DFT results

At the DFT (PBEsol) level, a lone Sb adatom on stepped Al(111) at the B step (triangular microfacet) (remark: not checked against measurements) shows an adatom binding energy at the foot of the step, relative to the free atom (negative if bound) of -3.842 eV.
At the r2SCAN+rVV10 level, an isolated Bi adatom at the A-type step (square microfacet) of Co(0001) (remark: this method missed its lab check on metal adatoms) shows an adatom binding energy at the foot of the step, relative to the free atom (negative if bound) of -4.198 eV.